Ni(Me-amd)2 adsorbed on Ni-terminated δ-Ni2Si(100) (axes b < a < c), Me-amd: N,N'-dimethylacetamidinate
functional: detailed balance with unit sticking on rev-vdW-DF2
remark: this method missed its lab check on binding energies
log10 of the thermal desorption rate constant k_des in s⁻¹ at 200 °C: -24.0
log10 of the thermal desorption rate constant k_des in s⁻¹ at 300 °C: -16.1
log10 of the thermal desorption rate constant k_des in s⁻¹ at 400 °C: -10.6

SiF4 on Co/Si-terminated CoSi2(110)
functional: detailed balance with unit sticking on r²SCAN+rVV10//rev-vdW-DF2
remark: the same calculation in rev-vdW-DF2 missed its lab check on binding energies
log10 of the thermal desorption rate constant k_des in s⁻¹ at 200 °C: 12.1
log10 of the thermal desorption rate constant k_des in s⁻¹ at 300 °C: 12.4
log10 of the thermal desorption rate constant k_des in s⁻¹ at 400 °C: 12.7

AlF adsorbed on Al/Ni-terminated NiAl(110)
functional: detailed balance with unit sticking on RPBE//rev-vdW-DF2
remark: the same calculation in rev-vdW-DF2 missed its lab check on binding energies
log10 of the thermal desorption rate constant k_des in s⁻¹ at 200 °C: -3.9
log10 of the thermal desorption rate constant k_des in s⁻¹ at 300 °C: -0.5
log10 of the thermal desorption rate constant k_des in s⁻¹ at 400 °C: 1.8

AlH(CH3)2 adsorbed on Al-terminated Al3Ti(110)
functional: detailed balance with unit sticking on optB88-vdW//rev-vdW-DF2
remark: the same calculation in rev-vdW-DF2 missed its lab check on binding energies; some starts fell apart, so it may be short-lived
log10 of the thermal desorption rate constant k_des in s⁻¹ at 200 °C: 3.4
log10 of the thermal desorption rate constant k_des in s⁻¹ at 300 °C: 5.8
log10 of the thermal desorption rate constant k_des in s⁻¹ at 400 °C: 7.6

adsorbed CHCOH on Ir(211)
functional: detailed balance with unit sticking on optB88-vdW//rev-vdW-DF2
remark: the same calculation in rev-vdW-DF2 missed its lab check on binding energies
log10 of the thermal desorption rate constant k_des in s⁻¹ at 200 °C: -22.2
log10 of the thermal desorption rate constant k_des in s⁻¹ at 300 °C: -15.1
log10 of the thermal desorption rate constant k_des in s⁻¹ at 400 °C: -10.1

adsorbed Al(CH3)Br2 on Mo(111)
functional: detailed balance with unit sticking on rev-vdW-DF2
remark: this method missed its lab check on binding energies
log10 of the thermal desorption rate constant k_des in s⁻¹ at 200 °C: -21.1
log10 of the thermal desorption rate constant k_des in s⁻¹ at 300 °C: -14.4
log10 of the thermal desorption rate constant k_des in s⁻¹ at 400 °C: -9.6

CH2CHCHCCH2/PtSi(011), Si-terminated, axes b < a < c
functional: detailed balance with unit sticking on optB88-vdW//rev-vdW-DF2
remark: the same calculation in rev-vdW-DF2 missed its lab check on binding energies
log10 of the thermal desorption rate constant k_des in s⁻¹ at 200 °C: -11.6
log10 of the thermal desorption rate constant k_des in s⁻¹ at 300 °C: -6.3
log10 of the thermal desorption rate constant k_des in s⁻¹ at 400 °C: -2.7

SiClI3 adsorbed on the (110) facet of Mo3Si with Si as the terminating layer
functional: detailed balance with unit sticking on RPBE//rev-vdW-DF2
remark: the same calculation in rev-vdW-DF2 missed its lab check on binding energies; some starts fell apart, so it may be short-lived
log10 of the thermal desorption rate constant k_des in s⁻¹ at 200 °C: 9.3
log10 of the thermal desorption rate constant k_des in s⁻¹ at 300 °C: 10.7
log10 of the thermal desorption rate constant k_des in s⁻¹ at 400 °C: 11.6

SiHI3 adsorbed on Si-terminated C54-TiSi2(111)
functional: detailed balance with unit sticking on optB88-vdW//rev-vdW-DF2
remark: the same calculation in rev-vdW-DF2 missed its lab check on binding energies; some starts fell apart, so it may be short-lived
log10 of the thermal desorption rate constant k_des in s⁻¹ at 200 °C: 9.9
log10 of the thermal desorption rate constant k_des in s⁻¹ at 300 °C: 11.1
log10 of the thermal desorption rate constant k_des in s⁻¹ at 400 °C: 11.9

BH3 adsorbed on Ru(10-11)
functional: detailed balance with unit sticking on RPBE//rev-vdW-DF2
remark: the same calculation in rev-vdW-DF2 missed its lab check on binding energies
log10 of the thermal desorption rate constant k_des in s⁻¹ at 200 °C: -9.0
log10 of the thermal desorption rate constant k_des in s⁻¹ at 300 °C: -4.5
log10 of the thermal desorption rate constant k_des in s⁻¹ at 400 °C: -1.4

adsorbed HI on Cu(111)
functional: detailed balance with unit sticking on rev-vdW-DF2
remark: this method missed its lab check on binding energies
log10 of the thermal desorption rate constant k_des in s⁻¹ at 200 °C: 10.9
log10 of the thermal desorption rate constant k_des in s⁻¹ at 300 °C: 11.3
log10 of the thermal desorption rate constant k_des in s⁻¹ at 400 °C: 11.6

SiH3N(C(CH3)(NCH3))(CH3) adsorbed on Ni/Si-terminated NiSi(010) (axes b < a < c)
functional: detailed balance with unit sticking on rev-vdW-DF2
remark: this method missed its lab check on binding energies
log10 of the thermal desorption rate constant k_des in s⁻¹ at 200 °C: -1.5
log10 of the thermal desorption rate constant k_des in s⁻¹ at 300 °C: 2.3
log10 of the thermal desorption rate constant k_des in s⁻¹ at 400 °C: 5.0

CH2CO/IrSi(011), Si-terminated, axes b < a < c
functional: detailed balance with unit sticking on RPBE//rev-vdW-DF2
remark: the same calculation in rev-vdW-DF2 missed its lab check on binding energies
log10 of the thermal desorption rate constant k_des in s⁻¹ at 200 °C: 6.2
log10 of the thermal desorption rate constant k_des in s⁻¹ at 300 °C: 8.3
log10 of the thermal desorption rate constant k_des in s⁻¹ at 400 °C: 9.8

H2 on the Sc/Si-terminated ScSi(010) surface (c < a < b setting)
functional: detailed balance with unit sticking on r²SCAN+rVV10//rev-vdW-DF2
remark: the same calculation in rev-vdW-DF2 missed its lab check on binding energies
log10 of the thermal desorption rate constant k_des in s⁻¹ at 200 °C: 11.7
log10 of the thermal desorption rate constant k_des in s⁻¹ at 300 °C: 11.9
log10 of the thermal desorption rate constant k_des in s⁻¹ at 400 °C: 12.1

Al(CH3CH(CH2)CH3)2Cl on Al/Ir-terminated IrAl(110)
functional: detailed balance with unit sticking on r²SCAN+rVV10//rev-vdW-DF2
remark: the same calculation in rev-vdW-DF2 missed its lab check on binding energies; an adsorbate has partly split
log10 of the thermal desorption rate constant k_des in s⁻¹ at 200 °C: -9.2
log10 of the thermal desorption rate constant k_des in s⁻¹ at 300 °C: -4.3
log10 of the thermal desorption rate constant k_des in s⁻¹ at 400 °C: -0.8

adsorbed BH2N(C(CH3)(NCH3))(CH3) on the (111) surface of rhodium
functional: detailed balance with unit sticking on r²SCAN+rVV10//rev-vdW-DF2
remark: the same calculation in rev-vdW-DF2 missed its lab check on binding energies; the slab's lower magnetic state isn't used
log10 of the thermal desorption rate constant k_des in s⁻¹ at 200 °C: -16.8
log10 of the thermal desorption rate constant k_des in s⁻¹ at 300 °C: -10.4
log10 of the thermal desorption rate constant k_des in s⁻¹ at 400 °C: -6.0

Al(CH3CH(CH2)CH3)2(Me-amd) adsorbed on Al-terminated θ-CuAl2(001), Me-amd: N,N'-dimethylacetamidinate
functional: detailed balance with unit sticking on rev-vdW-DF2
remark: this method missed its lab check on binding energies
log10 of the thermal desorption rate constant k_des in s⁻¹ at 200 °C: 2.0
log10 of the thermal desorption rate constant k_des in s⁻¹ at 300 °C: 5.5
log10 of the thermal desorption rate constant k_des in s⁻¹ at 400 °C: 8.0

Zn_ad on Ni(111)
functional: detailed balance with unit sticking on optB88-vdW//rev-vdW-DF2
remark: the same calculation in rev-vdW-DF2 missed its lab check on binding energies
log10 of the thermal desorption rate constant k_des in s⁻¹ at 200 °C: -1.6
log10 of the thermal desorption rate constant k_des in s⁻¹ at 300 °C: 1.0
log10 of the thermal desorption rate constant k_des in s⁻¹ at 400 °C: 2.9

Al(CH3CH(CH2)CH3)2(CH3O) adsorbed on Al-terminated Al3Ta(110)
functional: detailed balance with unit sticking on rev-vdW-DF2
remark: this method missed its lab check on binding energies; a bond is so stretched that an adsorbate may be little more than its pieces; some starts fell apart, so it may be short-lived
log10 of the thermal desorption rate constant k_des in s⁻¹ at 200 °C: -5.3
log10 of the thermal desorption rate constant k_des in s⁻¹ at 300 °C: -1.0
log10 of the thermal desorption rate constant k_des in s⁻¹ at 400 °C: 1.9

HBr on N-terminated ε-TaN(10-11)
functional: detailed balance with unit sticking on rev-vdW-DF2
remark: this method missed its lab check on binding energies
log10 of the thermal desorption rate constant k_des in s⁻¹ at 200 °C: 6.2
log10 of the thermal desorption rate constant k_des in s⁻¹ at 300 °C: 7.7
log10 of the thermal desorption rate constant k_des in s⁻¹ at 400 °C: 8.7

Cl(ads) on HfN(100), Hf/N-terminated
functional: detailed balance with unit sticking on rev-vdW-DF2
remark: this method missed its lab check on binding energies; the program warned about an electronic state
log10 of the thermal desorption rate constant k_des in s⁻¹ at 200 °C: -36.3
log10 of the thermal desorption rate constant k_des in s⁻¹ at 300 °C: -27.5
log10 of the thermal desorption rate constant k_des in s⁻¹ at 400 °C: -21.4

CH3F adsorption on Si-terminated MnP-type RhSi(011), axes ordered b < a < c
functional: detailed balance with unit sticking on rev-vdW-DF2
remark: this method missed its lab check on binding energies
log10 of the thermal desorption rate constant k_des in s⁻¹ at 200 °C: 11.8
log10 of the thermal desorption rate constant k_des in s⁻¹ at 300 °C: 12.1
log10 of the thermal desorption rate constant k_des in s⁻¹ at 400 °C: 12.4

CH3OH on N/Ti-terminated TiN(100)
functional: detailed balance with unit sticking on rev-vdW-DF2
remark: this method missed its lab check on binding energies
log10 of the thermal desorption rate constant k_des in s⁻¹ at 200 °C: 9.3
log10 of the thermal desorption rate constant k_des in s⁻¹ at 300 °C: 10.4
log10 of the thermal desorption rate constant k_des in s⁻¹ at 400 °C: 11.2

SiI3CH3(ads) on the mixed Mo–Si termination of tetragonal MoSi2(110)
functional: detailed balance with unit sticking on optB88-vdW//rev-vdW-DF2
remark: the same calculation in rev-vdW-DF2 missed its lab check on binding energies
log10 of the thermal desorption rate constant k_des in s⁻¹ at 200 °C: -12.8
log10 of the thermal desorption rate constant k_des in s⁻¹ at 300 °C: -7.5
log10 of the thermal desorption rate constant k_des in s⁻¹ at 400 °C: -3.8